Simulation summary

compound	symmetry	theory	result	experiment
monoclinic Cs₂YbP₂O₇	Cm, No. 8	r²SCAN	m*_DOS (electrons) 0.48 m₀; Nc at 300 K 8.3e+18 cm⁻³; energy separation to the next conduction band 1.11 eV; energy offset between the first and second valence bands 0.00 eV	-
ZnS	P3m1	r²SCAN	m*_DOS (electrons) 0.20 m₀; Nc at 300 K 2.2e+18 cm⁻³; energy separation to the next conduction band 0.22 eV; mh 1.1 m₀; hole density-of-states effective mass 1.9 m₀; effective density of states at the valence band edge at 300 K 6.8e+19 cm⁻³	ZnS (phase not stated): hole mass 0.57 m_e (weighted average)